Task: estimate the r2SCAN meta-GGA result for tetragonal Hf₅Ru₃ intermetallic (P4/mmm).
Answer: lowest zone-center optical phonon frequency (negative if imaginary) 51.20 cm⁻¹

Q: What does PET-OMat-S (machine-learned potential) give for orthorhombic MnBi₂ intermetallic (Pnnm) (remark: not the ground state)?
A: The lowest zone-center optical phonon frequency (negative if imaginary) is 46.09 cm⁻¹.